BaNd2Mn2O7 (space group I4/mmm) was studied in r²SCAN+U, where its site-projected moment m(Mn), neglecting 4f moments equals 3.47 μB.

Within r²SCAN+rVV10, Am1 Cs1 S2 (space group R-3m, rhombohedral) is found to have an optical reflectivity R at 450 nm of 17 %, an optical reflectivity R at 550 nm of 21 %, an optical reflectivity R at 633 nm of 20 % and an optical reflectivity R at 650 nm of 20 %.

C₃H₇N₉O (space group P2₁/c, monoclinic) was studied in r²SCAN+rVV10, where its average Bader charge of C equals 1.34 e, its average Bader charge of H equals 0.50 e, its average Bader charge of O equals -1.14 e and its average Bader charge of N equals -0.71 e.

Bi2 Dy4 S9 (space group Pnma, orthorhombic) was studied in r2SCAN, where its average Bader charge of Dy equals 1.96 e, its average Bader charge of Bi equals 1.39 e and its average Bader charge of S equals -1.18 e.

Li3 N3 Nb1 Sr1 (space group R-3, rhombohedral) was studied in r²SCAN shifted to the HSE06 gap, where its E_onset (direct absorption, α = 1/μm) equals 3.26 eV, its calculated energy difference ΔE (absorption onset minus band gap) equals 0.00 eV, its E_onset (direct absorption, α = 10/μm) equals 3.37 eV, its α_direct at λ = 589 nm equals 0.00 per μm and its ideal PCE at 0.5 μm absorber thickness (direct transitions only) equals 2.5 %.

Gd2Ir2O7 (space group Fd-3m) was studied in r2SCAN, where its ε_2^inter(3 eV) equals 0.77 and its ε_2^inter(5 eV) equals 2.3.

Ca2 In6 Pt1 (space group P-3m1, trigonal) was studied in r2SCAN, where its unscreened free-carrier plasma energy ħω_p equals 4.91 eV, its minimum unscreened plasma energy over polarizations equals 4.70 eV, its energy of the lowest plasmon mode equals 11.39 eV, its plasmonic quality factor −ε_1/ε_2 at 633 nm equals 0.87, its total solar absorptance of an opaque surface equals 30 % and its luminous transmittance of a 10 nm thick film equals 30 %.

Hf3WAl8 (space group R3m) was studied in r2SCAN, where its hafnium 5d occupation number per atom equals 3.2, its normalized first moment of the occupied Hf 5d projected density of states about E_F equals -2.34 eV, its tungsten 5d occupation number per atom equals 5.2, its normalized first moment of the occupied W 5d projected density of states about E_F equals -2.29 eV, its aluminum 3p occupation number per atom equals 2.3 and its normalized first moment of the occupied Al 3p projected density of states about E_F equals -4.51 eV.

Within r2SCAN, Ag4 Mg1 Sn1 (space group C2/m, monoclinic) is found to have a CIELAB lightness of 90, a CIELAB a* of -1, a CIE 1976 b* coordinate of 4 and a CIELAB chroma C* of 4.

P4 Sb1 Sr8 (space group C2/m, monoclinic) was studied in r²SCAN+rVV10, where its electronic density of states at the Fermi level N(E_F) equals 0.12 per eV per atom.

Within r2SCAN, Ta2Rh3Zn (space group P-3m1) is found to have a Zn-site V_zz of -0.85 ×10²¹ V/m², a (V_xx − V_yy)/V_zz at the Zn site of 0.00, a Zn quadrupolar coupling constant C_Q (absolute value) of 2.50 MHz and a frequency of the uppermost Zn NQR line of 0.751 MHz.

Y3Zn2Al (space group P4/mmm) was studied in r2SCAN, where its interband ε_2 averaged over 800–2500 nm equals 17.

Cs2TlVOF5 (space group I4mm) was studied in r²SCAN+U, where its volume magnetization μ_0M equals 0.060 T.

Within r2SCAN, La4RhAl12 (space group Im-3m) is found to have an ε_2^inter(0.5 eV) of 68, an ε_2^inter(0.75 eV) of 39, an ε_2^inter(1 eV) of 44, an ε_2^inter(1.25 eV) of 34, an ε_2^inter(1.5 eV) of 28 and an ε_2^inter(2 eV) of 27.

Mo11 V1 (space group Immm, orthorhombic) was studied in r2SCAN, where its ε_2^inter(3 eV) equals 24 and its ε_2^inter(5 eV) equals 18.

Cd3 F12 K1 Rb4 (space group Im-3m, cubic) was studied in HSE06, where its calculated E_g (one spin channel) equals 6.41 eV.